Calculated properties

1. LiHg3 intermetallic [#194], neutral point defect V_Li, simulation box of 24 atoms: DFT (PBEsol) (remark: doubtful) DOS near E_F (about ±0.4 eV) 0.287 states/eV per atom
2. zirconium tantalum carbide ZrTaC2 [#123], neutral point defect Zr_Ta, simulation box of 32 atoms: DFT-LDA DOS near E_F (about ±0.4 eV) 0.258 states/eV per atom
3. Zn4S3O [#221]: AM05 (remark: doubtful) DOS near E_F (about ±0.4 eV) 0.083 states/eV per atom
4. titanium vanadium oxide TiVO4 [#7]: r2SCAN meta-GGA DOS near E_F (about ±0.4 eV) 0.254 states/eV per atom, spin polarization near E_F 99.67 %, largest local spin magnetic moment μ_spin 0.809 μ_B